Task: estimate the RPBE result for a lone In adatom at a square-microfaceted A step on Ag(111) (remark: the same calculation in r2SCAN+rVV10 missed its lab check on metal adatoms).
Answer: E_ad at the lower side of the step edge (isolated-atom reference, negative = stable) -2.175 eV

Task: estimate the r2SCAN+rVV10 result for a lone Hf adatom at a square-microfaceted A step on Co(0001) (remark: this method missed its lab check on metal adatoms).
Answer: E_ad at the lower side of the step edge (isolated-atom reference, negative = stable) -7.002 eV

Q: What does r2SCAN+rVV10 give for a single Mn adatom at an A step (with a square microfacet) of Au(111) (remark: this method missed its lab check on metal adatoms)?
A: The E_ad at the lower side of the step edge (isolated-atom reference, negative = stable) is -3.748 eV.